Computed values

Ag2MnSbSe4 (space group Pmn2_1), neutral selenium vacancy (VSe) (site 1 of 3), 32-atom host supercell | r2SCAN+rVV10 | density of states within about 0.4 eV of the Fermi level: 0.175 states/eV per atom | spin polarisation near the Fermi level: 60.74 % | net spin moment of the cell: 18.09 μB | largest spin moment on one atom: 4.298 μB
γ-Ti3O5, aluminum at the oxygen position (AlO) (site 1 of 3), site fraction 1/20 | DFT-r2SCAN | lattice constant a: 9.861 Å | lattice constant b: 5.105 Å | lattice constant c: 7.351 Å | mean distance from the doped site to its 4 nearest neighbours: 1.874 Å | change in volume per atom: 1.444 %
Mo2NiAl9 (space group P1), neutral molybdenum-on-aluminum antisite defect (MoAl) (site 5 of 5), 36-atom host supercell | DFT-r2SCAN | density of states within about 0.4 eV of the Fermi level: 0.452 states/eV per atom
(001)-oriented Nb2Ru surface (space group I4/mmm), slab thickness = 19.1 Å | DFT (LDA) | density of states within about 0.2 eV of the Fermi level: 1.321 states/eV per atom
FeBiO4 (space group Cmmm) | DFT-PBEsol | net moment: 0.5 μB/atom
(010)-oriented Ir3Zn2Ga surface (space group Cmmm), slab thickness = 6.4 Å | DFT-r2SCAN | work function: 5.0 eV
CaPd2Au10 (space group P-1) | DFT-HSE06 | density of states within about 0.4 eV of the Fermi level: 0.266 states/eV per atom
SnGe5N8 (space group I-4), neutral N vacancy (next to 3 Ge), 28-atom cell, from the pure elements | DFT-r2SCAN | defect formation energy: 2.8 eV
Co2AgAl3 (space group P4/mmm) | DFT-PBEsol | volume: 13 Å³/atom
Cs2AuSb (space group Cmcm), neutral antimony-on-gold antisite defect (SbAu), 32-atom supercell, referenced to the pure elements | DFT-PBEsol | defect formation energy: 0.7 eV
Cs2PbCl6 (space group P-3m1) | OFR2 (remark: doubtful: it includes the strain energy of another functional's geometry) | energy of formation: -1.5 eV/atom
HfZr2Se3Te3, antimony at the tellurium position (SbTe) (site 3 of 3) in a sheet, site fraction 1/9 | DFT-r2SCAN | substitution energy: 1.6 eV
CoNi5Al9 (space group R3) | optB88-vdW (remark: doubtful: it includes the strain energy of another functional's geometry) | energy of mixing from Co2Al3 and Ni2Al3 in the P-3m1 structure: -5.912 meV/atom
(010)-oriented FeSeO surface (space group P2_1/c), slab thickness = 10.3 Å | DFT-r2SCAN (remark: doubtful) | work function: 5.2 eV
FePt2Ni (space group P4/mmm), cadmium at the nickel position (CdNi), x_Cd = 12.5% | DFT-r2SCAN | density of states within about 0.4 eV of the Fermi level: 0.638 states/eV per atom | spin polarisation near the Fermi level: -59.92 % | net spin moment of the cell: 40.21 μB | largest spin moment on one atom: 3.509 μB
ZrNi8Zn3 (space group P3m1), neutral zirconium-on-nickel antisite defect (ZrNi) (site 2 of 4), 36-atom host supercell | DFT-HSE06 | density of states within about 0.4 eV of the Fermi level: 0.501 states/eV per atom
Fe4Pt2Pd2Ni (space group C2/m) | DFT-PBEsol | volume: 13 Å³/atom
PbHg4Se5 (space group Imm2), (100) surface, 8.8 Å film | DFT-PBEsol | theoretical band gap: 1.0 eV
ordered Cd0.5Zn0.5S (space group F-43m) | DFT-HSE06 | theoretical widest gap near the Fermi level: 2.463 eV | theoretical gap between filled and empty levels: 2.463 eV
HfSiO4 (space group I4_1/amd), sodium at the hafnium position (NaHf), x_Na = 25% | TPSS | net spin moment of the cell: 3 μB | largest spin moment on one atom: 0.416 μB
CsCdInP2 (space group C2/m), (100) surface, 20.5 Å film | PBEsol+D3 | electron affinity: 3.0 eV
Ta2Ir2AlSb (space group I-42d), (110) surface, 6.4 Å film | HSEsol | work function: 4.5 eV
Mg2Y3Ag (space group P4/mmm), neutral silver vacancy (VAg), 24-atom host supercell | optB88-vdW | density of states within about 0.4 eV of the Fermi level: 1.079 states/eV per atom
Sc4RuAg (space group P4/mmm), neutral scandium vacancy (VSc) (next to 4 Ag and 9 Sc), 24-atom host supercell | DFT-HSE06 | density of states within about 0.4 eV of the Fermi level: 0.583 states/eV per atom
SiC (space group P4_2/mnm) | DFT-r2SCAN | mean electron mass: 0.36 m_e; vs experimental value: SiC (α, wurtzite, P63mc): electron mass = 0.6 m_e
CaAl2O4 (space group P2_1/m) | WC (remark: doubtful) | mean electron mass: 1.38 m_e
BaAgAsTe3 (space group P21/m), (110) surface, 11.6 Å film | rev-vdW-DF2 (remark: doubtful: it includes the strain energy of another functional's geometry) | surface energy: 0.5 J/m2
CsGdSe2 (space group R-3m) | PET-OMat-S (machine-learned potential) | volume: 34 Å³/atom
FeB4 (space group Pnnm), C substituting for B (6-fold site), 1 in 32 | DFT-PBEsol | substitution energy: 1.6 eV
Ag7Cu3 (space group Amm2) | r2SCAN+SOC | density of states within about 0.2 eV of the Fermi level: 0.259 states/eV per atom
ordered Ta0.5Nb0.5VO3 (space group R3), molybdenum at the vanadium position (Mo_V) (site 1 of 2), site fraction 1/8 | DFT-PBEsol | density of states within about 0.4 eV of the Fermi level: 0.440 states/eV per atom | spin polarisation near the Fermi level: -2.07 % | net spin moment of the cell: 12.5 μB | largest spin moment on one atom: 1.482 μB
SrCoTeO5 (space group C2/c), (010) surface, 9.4 Å film | DFT-r2SCAN | surface energy: 1.6 J/m2